Calculated properties

| compound | symmetry | system | method | remark | ²⁹Si isotropic hyperfine coupling constant [MHz] | anisotropic part b of the silicon-29 hyperfine interaction (where A∥ = a + 2b) [MHz] |
|---|---|---|---|---|---|---|
| 3C-SiC | F-43m | Cu on Si's site, 3C polytype, charge 0, spin 3/2, about Td symmetry, nucleus: Si with 4 C at 1.88 to 1.89 Å, 5.34 Å from the atom with the most spin, mean of 12 alike | PBEsol on HSE06 geometries | the isotropic part lacks core polarization | 0.52 | -0.06 |
| diamond cubic elemental silicon | Fd-3m | Te-Ge pair (Te<sub>Si</sub>–Ge<sub>Si</sub>), charge +1, spin 1/2, about C3v symmetry, nucleus: Si with 4 Si at 2.35 to 2.36 Å, 10.06 Å from the atom with the most spin, mean of 3 alike | r2SCAN on HSE06 geometries | probably depends on the cell's size; sensitive to the k-mesh; the isotropic part lacks core polarization | -16.2 | -0.29 |